{"formula": "SrCu", "sg": "No. 194", "case": "platinum dopant on a copper site (Pt_{Cu}) (site 2 of 2), 1 of 16 replaced", "xc": "DFT-PBEsol", "density of states within about 0.4 eV of the Fermi level [states/eV per atom]": 0.580}
{"formula": "VWRhPt", "sg": "Pmmm", "case": "Ni substituting for Pt, 1 in 8", "xc": "DFT-r2SCAN", "density of states within about 0.4 eV of the Fermi level [states/eV per atom]": 0.611}
{"formula": "Mg2PbCu2In2", "sg": "C2/m", "xc": "BEEF-vdW", "density of states within about 0.4 eV of the Fermi level [states/eV per atom]": 0.365}
{"formula": "Ta4WMo5", "sg": "No. 123", "case": "neutral molybdenum vacancy (V_{Mo}) (site 1 of 3), 40-atom host supercell", "xc": "r2SCAN+SOC", "density of states within about 0.4 eV of the Fermi level [states/eV per atom]": 0.638}
{"formula": "Ca3ScAu4", "sg": "No. 123", "xc": "DFT-HSE06", "density of states within about 0.4 eV of the Fermi level [states/eV per atom]": 0.505}
{"formula": "MnCo2Al", "sg": "P4/mmm", "case": "Cd substituting for Al, 1 in 8", "xc": "DFT-PBEsol", "density of states within about 0.4 eV of the Fermi level [states/eV per atom]": 0.744, "spin polarisation near the Fermi level [%]": 46.16, "net spin moment of the cell [μB]": 31.84, "largest spin moment on one atom [μB]": 2.774}
{"formula": "Ge7C", "sg": "No. 215", "xc": "DFT (LDA)", "density of states within about 0.4 eV of the Fermi level [states/eV per atom]": 0.092, "shear modulus (Hill average) [GPa]": 60.61, "Young's modulus (Hill average) [GPa]": 148.2, "highest zone-centre vibration of the computed cell [cm⁻¹]": 509.7, "energy of mixing from C and Ge in the Fd-3m structure [meV/atom]": 313.7, "Poisson's ratio (Hill average)": 0.222}
{"formula": "Cu3BiS4", "sg": "No. 121", "case": "neutral hydrogen in an interstitial position (H_{i}), 32-atom host supercell", "xc": "DFT-HSE06", "density of states within about 0.4 eV of the Fermi level [states/eV per atom]": 0.371}